Task: estimate the LAK on r²SCAN geometries result for an O atom (bonded to 1 Ga and 2 Zn; 3.10 Å from the defect) at an O vacancy holding one H (charge +1; as H on metal; the missing O was bonded to 2 In and 2 Zn; nearest metals Zn at 2.0 Å, Zn at 2.0 Å, In at 2.1 Å, Zn at 3.2 Å and Ga at 3.3 Å) in amorphous InGaZnO4 (cooled at 270 K/ps) (remark: such values missed their lab check; a learned potential made the glass; includes a lasting rearrangement of the glass).
Answer: nuclear quadrupole coupling constant C_Q of ¹⁷O 5.24 MHz